Calculated properties

| compound | symmetry | method | remark | result |
|---|---|---|---|---|
| Ti2AlC (0001) (P6_3/mmc) on top of GaN (10-10) (P6_3mc) | - | r2SCAN+rVV10 with HSE06 band edges | this method failed a lab check: a barrier's change between two metals on one substrate | electron barrier 0.775 eV; hole barrier 2.42 eV |
| Zn3TeSe2 | No. 9 | HSE06 with spin-orbit coupling where it matters, over all directions | - | mean electron mass 0.13 m_e |
| Ta (110) (Im-3m) on top of LaOCl (001) (P4/nmm) | - | r2SCAN+rVV10 with HSE06 band edges | this method failed a lab check: a barrier's change between two metals on one substrate | electron barrier 1.35 eV; hole barrier 4.25 eV |
| K2MgH4 (001) (I4/mmm)/InSe (0001) (R3m) heterojunction | - | r2SCAN+rVV10 with HSE06 band edges | - | valence offset (film less substrate) 0.865 eV; conduction offset (film less substrate) 4.34 eV |